[SOGGA] YMnRuC2 in I-4m2, Co substituting for Ru, 1 in 5: electronic density of states near the Fermi level (within about 0.4 eV) = 0.604 states/eV per atom, spin polarization P close to the Fermi level = -15.88 %, maximum spin magnetic moment on a single atom = 1.365 Bohr magnetons
[r2SCAN] Ba3SrTa2O9 in P-3m1, Cs substituting for Ba (12-fold site), 16.7% Cs: total spin magnetic moment of the cell = 1 Bohr magnetons, maximum spin magnetic moment on a single atom = 0.102 Bohr magnetons
[r²SCAN+rVV10] ordered W0.75Mo0.25Se0.75Te1.25 in #8, Bi(Se) (site 3 of 3), 1 in 6 (remark: doubtful: the moment doesn't fit the electron count, so bands are partly filled on this k-mesh): total spin magnetic moment of the cell = 0.724 Bohr magnetons, maximum spin magnetic moment on a single atom = 0.200 Bohr magnetons
[LDA] AgYSSe in #166, (0001) face, 10.9 Å film: ionization potential (IP) = 6.5 eV
[r2SCAN] LiNbO3-type ZnGeO3, Nb(Ge), 1 in 8: ΔE_sub = -2.2 eV
[r2SCAN] Ir2Y7Te2 in #44: ΔEf = -1.1 eV atom⁻¹
[HSE06] SnPb2STe2 in #156, (11-20) face, 6.6 Å film: conduction band minimum below the vacuum level = 3.8 eV
[r2SCAN] Sn2ZnGd in #129, (101) face, 11.9 Å film: net spin moment = 1.8 μB/atom
[HSE06] InHf5 in #189, (10-10) face, 9.4 Å film: work function Φ = 3.1 eV
[PBEsol] Al5PtCo2Ir2 in #2, Ga(Al) (next to 6 Al, 3 Co, 4 Ir and 1 Pt), 1 in 15: electronic density of states near the Fermi level (within about 0.4 eV) = 0.367 states/eV per atom
[r2SCAN] TaGe2 in #180, (0001) face, 4.5 Å film: theoretical energy gap = 0.0 eV; vs measured: bulk TaGe2 (C40, P6222): band gap = 0 eV (a metal, no gap)
[SevenNet-0 (machine-learned potential)] Li2MgSnSe3S in Pc: atomic volume = 26 Å^3/atom